First-principles data

1. Rb2Cu2TiTe4 [C222, no. 21]: HSE06 calculated widest gap near the Fermi level 1.577 eV, calculated gap between filled and empty levels 1.577 eV
2. BeTe [F-43m], S substituting for Te, 12.5% S: DSH calculated widest gap near the Fermi level 2.795 eV, calculated gap between filled and empty levels 2.795 eV; vs experiment: undoped BeTe (F-43m): band gap 2.8 eV (indirect)